Simulation summary

| Compound | Space group | Case | Method | Remark | Result |
|---|---|---|---|---|---|
| Ni6Zn2N | No. 225 | - | DFT (PBEsol) | - | density of states within about 0.2 eV of the Fermi energy 0.662 states/eV per atom; Hill shear modulus 66.84 GPa; VRH Young's modulus 181.3 GPa; single-crystal elastic constant C11 277.4 GPa; single-crystal elastic constant C12 176.8 GPa; single-crystal elastic constant C44 80.89 GPa |
| InCr4NiSe8 | No. 216 | - | v2-sregTM | doubtful | density of states within about 0.4 eV of the Fermi energy 0.340 states/eV per atom; spin polarization around the Fermi energy 81.87 %; largest local spin magnetic moment μ_spin 2.950 μ_B |
| ScPtAgIn | F-43m | (110) surface, 11.6 Å film | r2SCAN+SOC | - | work function Φ 4.2 eV |
| O3-NiO2 | - | ultrathin sheet, 3-layer slab | HSE06+D3 | - | cleavage energy 0.3 J/m2 |